Computed values

formula, symmetry, functional, remark, result
Ta2NbSe3, "R32, #155", r2SCAN meta-GGA, -, crystal density 10.84 g cm⁻³; mean distance to the closest neighbouring atom 2.633 angstrom; lattice parameter a 5.923 angstrom; lattice constant c 10.47 angstrom; mean separation ⟨d⟩ between niobium and its 6 closest neighbors 2.637 angstrom; mean separation ⟨d⟩ between tantalum and its 6 closest neighbors 2.633 angstrom
Li2MgZrSe3S, "Pm, #6", DFT (PBEsol), -, crystal density 4.279 g cm⁻³; mean distance to the closest neighbouring atom 2.617 angstrom; lattice parameter a 6.537 angstrom; unit cell dimension b 3.794 angstrom; lattice constant c 6.595 angstrom; lattice parameter β (conventional cell) 109.1 degrees
Ca2AuAsO6, C2/m, HSE06 hybrid DFT, -, crystal density 6.101 g cm⁻³; mean distance to the closest neighbouring atom 1.935 angstrom; lattice parameter a 10.36 angstrom; unit cell dimension b 5.182 angstrom; lattice constant c 4.929 angstrom; lattice parameter β (conventional cell) 112.8 degrees
Ti2Pt2SeS3Te4, P1, r2SCAN+rVV10, -, crystal density 6.986 g cm⁻³; mean distance to the closest neighbouring atom 2.479 angstrom; lattice parameter a 7.026 angstrom; unit cell dimension b 7.035 angstrom; lattice constant c 7.276 angstrom; mean separation ⟨d⟩ between selenium and its 3 closest neighbors 2.550 angstrom
NbV2Ir5, "Amm2, #38", r2SCAN meta-GGA, -, crystal density 16.80 g cm⁻³; mean distance to the closest neighbouring atom 2.682 angstrom; lattice parameter a 4.405 angstrom; unit cell dimension b 5.492 angstrom; lattice constant c 9.444 angstrom; mean separation ⟨d⟩ between vanadium and its 12 closest neighbors 2.720 angstrom
La2Sc2O4SeS, "Amm2, #38", HSE06 hybrid DFT, -, crystal density 5.112 g cm⁻³; mean distance to the closest neighbouring atom 2.332 angstrom; lattice parameter a 5.353 angstrom; unit cell dimension b 5.424 angstrom; lattice constant c 12.15 angstrom; mean separation ⟨d⟩ between selenium and its 21 closest neighbors 3.540 angstrom
GaSn2As, "I-42d, #122", r2SCAN meta-GGA, -, crystal density 5.444 g cm⁻³; mean distance to the closest neighbouring atom 2.650 angstrom; lattice parameter a 6.146 angstrom; lattice constant c 12.34 angstrom; mean separation ⟨d⟩ between arsenic and its 4 closest neighbors 2.695 angstrom
NiPt3Si4, "Pm, #6", r2SCAN meta-GGA, -, crystal density 10.98 g cm⁻³; mean distance to the closest neighbouring atom 2.370 angstrom; lattice parameter a 5.460 angstrom; unit cell dimension b 3.548 angstrom; lattice constant c 5.906 angstrom; lattice parameter β (conventional cell) 90.20 degrees
RbAgS3, "C2/c, #15", HSE06 hybrid DFT, -, crystal density 3.250 g cm⁻³; mean distance to the closest neighbouring atom 2.392 angstrom; lattice parameter a 6.320 angstrom; unit cell dimension b 12.83 angstrom; lattice constant c 7.601 angstrom; lattice parameter β (conventional cell) 106.3 degrees
CsKNa10As4, "C2/m, #12", DFT (PBEsol), -, crystal density 2.306 g cm⁻³; mean distance to the closest neighbouring atom 3.014 angstrom; lattice parameter a 12.42 angstrom; unit cell dimension b 8.931 angstrom; lattice constant c 9.933 angstrom; lattice parameter β (conventional cell) 113.5 degrees
Hf3Ta3Ir10, "P2/m, #10", r2SCAN meta-GGA, -, crystal density 19.53 g cm⁻³; mean distance to the closest neighbouring atom 2.700 angstrom; lattice parameter a 5.638 angstrom; unit cell dimension b 4.045 angstrom; lattice constant c 11.19 angstrom; lattice parameter β (conventional cell) 90.06 degrees
Sr2PbB3P3O15, C2, HSE06 hybrid DFT, -, crystal density 4.396 g cm⁻³; mean distance to the closest neighbouring atom 1.611 angstrom; lattice parameter a 11.95 angstrom; unit cell dimension b 6.898 angstrom; lattice constant c 6.854 angstrom; lattice parameter β (conventional cell) 90.02 degrees
ZnCdSn2O6, "R32, #155", HSE06 hybrid DFT, -, crystal density 7.127 g cm⁻³; mean distance to the closest neighbouring atom 2.026 angstrom; lattice parameter a 5.430 angstrom; lattice constant c 13.99 angstrom; mean separation ⟨d⟩ between cadmium and its 3 closest neighbors 2.132 angstrom; mean separation ⟨d⟩ between zinc and its 3 closest neighbors 1.976 angstrom
ordered Pt5Se0.5S3.5, "P1, #1", r2SCAN meta-GGA, -, crystal density 12.16 g cm⁻³; mean distance to the closest neighbouring atom 2.359 angstrom; lattice parameter a 4.501 angstrom; unit cell dimension b 6.457 angstrom; lattice constant c 10.80 angstrom; mean separation ⟨d⟩ between selenium and its 4 closest neighbors 2.480 angstrom
Co2Ni3Pd3, "P2/m, #10", DFT (PBEsol), -, crystal density 10.52 g cm⁻³; mean distance to the closest neighbouring atom 2.514 angstrom; lattice parameter a 4.396 angstrom; unit cell dimension b 2.616 angstrom; lattice constant c 8.607 angstrom; lattice parameter β (conventional cell) 102.2 degrees
Al2In4PAs5, "P1, #1", HSE06 hybrid DFT, -, crystal density 4.908 g cm⁻³; mean distance to the closest neighbouring atom 2.485 angstrom; lattice parameter a 7.223 angstrom; unit cell dimension b 7.234 angstrom; lattice constant c 8.029 angstrom; mean separation ⟨d⟩ between indium and its 4 closest neighbors 2.618 angstrom
Sn3GeRuP4, "P1, #1", HSE06 hybrid DFT, -, crystal density 5.810 g cm⁻³; mean distance to the closest neighbouring atom 2.433 angstrom; lattice parameter a 5.304 angstrom; unit cell dimension b 6.005 angstrom; lattice constant c 6.661 angstrom; mean separation ⟨d⟩ between germanium and its 4 closest neighbors 2.450 angstrom
Sc6GeTe4S, "C2/m, #12", r2SCAN meta-GGA, -, crystal density 5.194 g cm⁻³; mean distance to the closest neighbouring atom 2.724 angstrom; lattice parameter a 6.974 angstrom; unit cell dimension b 12.38 angstrom; lattice constant c 6.975 angstrom; lattice parameter β (conventional cell) 110.1 degrees
Co4Ni4Cu5Ru, "Pm, #6", DFT (PBEsol), -, crystal density 9.611 g cm⁻³; mean distance to the closest neighbouring atom 2.440 angstrom; lattice parameter a 4.343 angstrom; unit cell dimension b 2.471 angstrom; lattice constant c 14.38 angstrom; lattice parameter β (conventional cell) 95.47 degrees
YLuSc2InN5, "C2, #5", HSE06 hybrid DFT, -, crystal density 7.060 g cm⁻³; mean distance to the closest neighbouring atom 2.283 angstrom; lattice parameter a 5.682 angstrom; unit cell dimension b 16.56 angstrom; lattice constant c 5.714 angstrom; lattice parameter β (conventional cell) 109.5 degrees
Ba2IrCuS5O, Cm, DFT (PBEsol), -, crystal density 5.936 g cm⁻³; mean distance to the closest neighbouring atom 2.214 angstrom; lattice parameter a 7.743 angstrom; unit cell dimension b 10.39 angstrom; lattice constant c 6.041 angstrom; lattice parameter β (conventional cell) 125.5 degrees
IrRhCo2Al4, "P4/mmm, #123", r2SCAN meta-GGA, doubtful, crystal density 8.662 g cm⁻³; mean distance to the closest neighbouring atom 2.514 angstrom; lattice parameter a 5.845 angstrom; lattice constant c 5.846 angstrom; mean separation ⟨d⟩ between rhodium and its 8 closest neighbors 2.558 angstrom; mean separation ⟨d⟩ between iridium and its 8 closest neighbors 2.532 angstrom
Y4HfTiIr2Si4, "I-42m, #121", r2SCAN meta-GGA, -, crystal density 7.551 g cm⁻³; mean distance to the closest neighbouring atom 2.717 angstrom; lattice parameter a 5.666 angstrom; lattice constant c 14.78 angstrom; mean separation ⟨d⟩ between titanium and its 8 closest neighbors 2.714 angstrom; mean separation ⟨d⟩ between hafnium and its 8 closest neighbors 2.745 angstrom
Mo3W5Cr, "Imm2, #44", r2SCAN meta-GGA, -, crystal density 15.13 g cm⁻³; mean distance to the closest neighbouring atom 2.688 angstrom; lattice parameter a 3.137 angstrom; unit cell dimension b 9.386 angstrom; lattice constant c 9.387 angstrom; mean separation ⟨d⟩ between molybdenum and its 8 closest neighbors 2.717 angstrom